Within ωB97M-V//r2SCAN+rVV10, GeH4 on am-SiO2 with a surface OH concentration of 4.1×10¹⁴ cm⁻² (coverage 0.69 per nm², intact) (remark: the same calculation in r2SCAN+rVV10 missed its lab check; one small patch, and a learned potential made the glass; the surface is metastable, as it has a lower form) is found to have an energy of adsorption, negative when adsorption is favorable of -0.37 eV.
Within RPA@PBEsol//r2SCAN+rVV10, AlMe3 adsorbate on Ge(100)-(2×1) with every dimer atom carrying one Cl (coverage 0.78 per nm², intact) (remark: not checked against measurements; counts from the monomer, though the vapour can be largely dimers; at best metastable, as a reacted form is lower in r2SCAN+rVV10) is found to have an energy of adsorption, negative when adsorption is favorable of -0.28 eV.
N2O on fluorinated wurtzite ZnO(10-10), surface F density 11.9 × 10¹⁴ cm⁻² (coverage 0.75 per nm², intact) was studied in r2SCAN+rVV10 (remark: not checked against measurements; the surface is metastable, as it has a lower form), where its energy of adsorption, negative when adsorption is favorable equals -0.37 eV.
EtCpH adsorbed on hydroxylated α-Al2O3(0001), with 15.3 bridging OH per nm² (coverage 0.73 per nm², intact) was studied in r2SCAN+rVV10 (remark: not checked against measurements), where its energy of adsorption, negative when adsorption is favorable equals -0.75 eV.
Ru(EtCp)2 adsorbed on Ru(0001) precovered with 0.6 (EtCp) per nm² (1.59 nm² cell) was studied in r2SCAN+rVV10//rev-vdW-DF2 (remark: the same calculation in rev-vdW-DF2 missed its lab check on clean surfaces), where its Ead (negative = bound) equals -1.58 eV and its adsorption energy penalty vs. the clean surface (positive = weaker binding) equals 0.25 eV.
Within rev-vdW-DF2//r2SCAN+rVV10, SOCl2 on the Si(100)-(2×1):Cl surface, one Cl on every dimer atom (coverage 0.85 per nm², intact) (remark: not checked against measurements; at best metastable, as a reacted form is lower in r2SCAN+rVV10) is found to have an energy of adsorption, negative when adsorption is favorable of -0.26 eV.
Al(iPr-amd)(CH3)2 adsorbed on Cu(111) (iPr-amd: N,N'-diisopropylacetamidinate) was studied in RPBE//rev-vdW-DF2 (remark: the same calculation in rev-vdW-DF2 missed its lab check), where its Ead (negative = bound) equals 0.58 eV and its formation energy (reference phases: Al(s), CH4(g), NH3(g), H2(g)) equals 9.19 eV.
Within HSE06-D3//r2SCAN+rVV10, N2 adsorbed on Si0.5Ge0.5(100)-(2×1), with one Cl on each dimer atom (coverage 0.82 per nm², intact) (remark: not checked against measurements; one random arrangement of the alloy) is found to have an energy of adsorption, negative when adsorption is favorable of -0.11 eV.
Within rev-vdW-DF2//r2SCAN+rVV10, SiH2I2 on a β-Si3N4(0001) substrate with NH2 and NH areal densities of 6.0 and 6.0 nm⁻², respectively (coverage 0.67 per nm², intact) (remark: not checked against measurements) is found to have an energy of adsorption, negative when adsorption is favorable of -0.55 eV.
CH3 on copper-covered, Al-terminated θ-CuAl2(001) (Cu coverage 21.9 nm⁻²) (1.46 nm² cell) was studied in r2SCAN+rVV10//rev-vdW-DF2 (remark: the same calculation in rev-vdW-DF2 missed its lab check on clean surfaces; the surface itself rearranges; the layer rearranges into a lower form than its reference; the layer has a lower arrangement that the search missed; the layer is metastable), where its Ead (negative = bound) equals -2.11 eV and its adsorption energy penalty vs. the clean surface (positive = weaker binding) equals 0.00 eV.
HfF4 adsorbed on the clean RuO2(110) surface (coverage 0.85 per nm², intact) was studied in vdW-DF2 (remark: the same calculation in r2SCAN+rVV10 missed its lab check), where its energy of adsorption, negative when adsorption is favorable equals -1.87 eV.
WF6 on hydroxylated monoclinic HfO2(-111) with 2.3 terminal and 2.3 bridging OH per nm² (coverage 0.76 per nm², intact) was studied in RPA+rSE@PBEsol//r2SCAN+rVV10 (remark: not checked against measurements), where its energy of adsorption, negative when adsorption is favorable equals -2.44 eV.
Within rev-vdW-DF2, atomic bromine adsorbed on molybdenum (111) (remark: this method missed its lab check) is found to have an Ead (negative = bound) of -4.07 eV and a ΔE_form (ref. HBr(g) and H2(g)) of -2.39 eV.
fluorinated m-ZrO2(-111) (18.0 F/nm²) with adsorbed CH4 (coverage 0.75 per nm², intact) was studied in HSE06-D3//r2SCAN+rVV10 (remark: not checked against measurements; the surface is metastable, as it has a lower form), where its energy of adsorption, negative when adsorption is favorable equals -0.20 eV.
SiH3(NMe2) adsorbed on a free monolayer of MoS2 (coverage 0.72 per nm², intact) was studied in RPA@PBEsol//r2SCAN+rVV10 (remark: not checked against measurements), where its energy of adsorption, negative when adsorption is favorable equals -0.35 eV.
Within r2SCAN+rVV10//rev-vdW-DF2, PH3 adsorbed on RhAl(110) exposing both Al and Rh atoms (remark: the same calculation in rev-vdW-DF2 missed its lab check) is found to have an Ead (negative = bound) of -1.82 eV.